First-principles data

crystal	symmetry	case	theory	cutoff frequency for 50% of the phonon heat transport [1/cm]	cutoff frequency for 90% of the phonon heat transport [1/cm]
BiHoPd	F-43m, no. 216	at 600 K	DFT-r2SCAN	51	105